Simulation summary

Task: estimate the PBEsol result for an Al(Co) center (site 2 of 3) in Sn₂Co₃Ti₂ (space group R3m) (on 1 of 12 sublattice sites).
Answer: average DOS within approximately ±0.4 eV of the Fermi level 0.543 states/eV per atom, near-E_F spin polarization 16.47 %, total spin magnetic moment of the cell 7.035 μ_B and maximum site-projected spin moment 1.066 μ_B

Q: What does PBEsol give for a Mg(In) center (next to 4 Ag and 6 Au) in In₃Ag₂Au₃ (space group C2/m) (on 1 of 9 sublattice sites)?
A: The average DOS within approximately ±0.4 eV of the Fermi level is 0.280 states/eV per atom.

Q: What does MS-B86bl give for a neutral Ga-on-Se antisite (next to 1 Ga and 3 In) in In3Ga3Se8 (space group R-3m) (28-atom cell)?
A: The average DOS within approximately ±0.4 eV of the Fermi level is 0.238 states/eV per atom.

Task: estimate the HSE06 result for a Sb(Sn) center in Sn₂Cu (space group Fm3̄m) (on 1 of 16 sublattice sites) (remark: doubtful).
Answer: average DOS within approximately ±0.4 eV of the Fermi level 0.427 states/eV per atom

Task: estimate the HISS result for an Inᵢ[0] center in InAgSr₆ (space group C2/m) (32-atom host supercell).
Answer: average DOS within approximately ±0.4 eV of the Fermi level 0.742 states/eV per atom

Q: What does r2SCAN give for LaRhSiN (space group P4/nmm)?
A: The average DOS within approximately ±0.4 eV of the Fermi level is 0.333 states/eV per atom.

Task: estimate the MS1 result for PdCoSi (space group P4/nmm).
Answer: average DOS within approximately ±0.4 eV of the Fermi level 0.734 states/eV per atom

Q: What does HSE06 give for Ag3Co3Al2 (space group Pm)?
A: The average DOS within approximately ±0.4 eV of the Fermi level is 0.296 states/eV per atom, the near-E_F spin polarization is -4.36 % and the maximum site-projected spin moment is 2.067 μ_B.

Task: estimate the PBEsol result for Nb₂TaSi₂Ge₄ (space group P1).
Answer: average DOS within approximately ±0.4 eV of the Fermi level 0.329 states/eV per atom, Hill shear modulus 127.5 GPa, E_VRH 306.2 GPa, highest Γ-point phonon frequency of the simulation cell 355.3 1/cm, mixing energy relative to TaNb₂Ge₆ and TaNb₂Si₆ in the C222 structure 16.15 meV per atom and Poisson's ratio from the Hill-averaged bulk and shear moduli 0.201

Q: What does HSE06 give for Pd₂TiHf₃ (space group P4mm)?
A: The average DOS within approximately ±0.4 eV of the Fermi level is 0.533 states/eV per atom.

Task: estimate the r2SCAN result for an Ag(In) center in GaIn₃Rh₃ (space group R3̄m) (Ag doping level: 8.33%).
Answer: average DOS within approximately ±0.4 eV of the Fermi level 0.458 states/eV per atom

Q: What does HSE06 give for AuCa₂Sr (space group Pnma)?
A: The average DOS within approximately ±0.4 eV of the Fermi level is 0.720 states/eV per atom.